According to r2SCAN+rVV10, Y$_2$SnTe in R$\bar{3}$m, no. 166 has an ε$_1$ at 633 nm of 5.5 and an imaginary part of the dielectric function at 633 nm of 12.
According to r2SCAN, YNi$_8$In$_3$ in R3m, no. 160 has an ε$_1$ at 633 nm of -9.5 and an imaginary part of the dielectric function at 633 nm of 16.
At the r2SCAN level, NpRu$_2$RhB$_2$ in Cmmm, no. 65 shows an ε$_1$ at 633 nm of 1.6 and an imaginary part of the dielectric function at 633 nm of 24.
According to r2SCAN, Zn5Ga in P4/mmm has an ε$_1$ at 633 nm of -34 and an imaginary part of the dielectric function at 633 nm of 17.
At the r2SCAN level, Sc$_2$CoZnC in P4/mmm, no. 123 shows an ε$_1$ at 633 nm of 4.2 and an imaginary part of the dielectric function at 633 nm of 12.
At the r2SCAN level, La$_3$PtZn$_3$ in Imm2, no. 44 shows an ε$_1$ at 633 nm of -7.5 and an imaginary part of the dielectric function at 633 nm of 14.
According to r2SCAN, Sc6CuAu5 in Cmmm has an ε$_1$ at 633 nm of -3.4 and an imaginary part of the dielectric function at 633 nm of 6.1.
At the r2SCAN level, ScTa$_2$Pt$_9$ in P4/mmm, no. 123 shows an ε$_1$ at 633 nm of 20 and an imaginary part of the dielectric function at 633 nm of 28.
According to r2SCAN, CuSi in Immm, no. 71 has an ε$_1$ at 633 nm of -5.6 and an imaginary part of the dielectric function at 633 nm of 19.
At the r2SCAN level, Sc$_4$CoAu$_3$ in P4/mmm, no. 123 shows an ε$_1$ at 633 nm of -0.80 and an imaginary part of the dielectric function at 633 nm of 9.1.
At the r2SCAN level, Ti2Fe2Ir2InGa in P-4m2 shows an ε$_1$ at 633 nm of 7.1 and an imaginary part of the dielectric function at 633 nm of 19.
According to r2SCAN, CaPtAl$_2$Si in I4mm, no. 107 has an ε$_1$ at 633 nm of 12 and an imaginary part of the dielectric function at 633 nm of 22.
At the r2SCAN level, Ba$_2$Au$_3$Ga$_6$ in P$\bar{6}$2m, no. 189 shows an ε$_1$ at 633 nm of -5.8 and an imaginary part of the dielectric function at 633 nm of 17.
At the r2SCAN level, LaPdAg2 in Cmcm shows an ε$_1$ at 633 nm of -3.9 and an imaginary part of the dielectric function at 633 nm of 14.
According to r2SCAN, ZrPdCuAl in P6$_3$mc, no. 186 has an ε$_1$ at 633 nm of 12 and an imaginary part of the dielectric function at 633 nm of 14.
According to r2SCAN+rVV10, hexagonal Ge$_2$Sb$_2$Te$_5$ in P$\bar{3}$m1, no. 164 has an ε$_1$ at 633 nm of -5.2 and an imaginary part of the dielectric function at 633 nm of 52.
At the r2SCAN level, MgZr2Sn in I4/mmm shows an ε$_1$ at 633 nm of 4.7 and an imaginary part of the dielectric function at 633 nm of 18.
At the r2SCAN level, La$_2$RhZn$_{16}$ in R3m, no. 160 shows an ε$_1$ at 633 nm of -6.7 and an imaginary part of the dielectric function at 633 nm of 25.
At the r2SCAN level, V$_2$FeNi in P4/mmm, no. 123 shows an ε$_1$ at 633 nm of 1.8 and an imaginary part of the dielectric function at 633 nm of 24.
At the r2SCAN+rVV10 level, BaBi$_2$Sb in P4/mmm, no. 123 shows an ε$_1$ at 633 nm of -18 and an imaginary part of the dielectric function at 633 nm of 14.
At the r2SCAN level, CsTl$_2$(CO$_3$)$_2$ in P$\bar{1}$, no. 2 shows an ε$_1$ at 633 nm of 2.8 and an imaginary part of the dielectric function at 633 nm of 1.3.
At the r2SCAN level, YPt3 in P63/mmc shows an ε$_1$ at 633 nm of 12 and an imaginary part of the dielectric function at 633 nm of 19.
According to r2SCAN, Pt$_2$AgAu$_9$ in P4/mmm, no. 123 has an ε$_1$ at 633 nm of -7.5 and an imaginary part of the dielectric function at 633 nm of 13.
According to r2SCAN, Mg$_2$PdGa$_8$ in P4/mmm, no. 123 has an ε$_1$ at 633 nm of -33 and an imaginary part of the dielectric function at 633 nm of 30.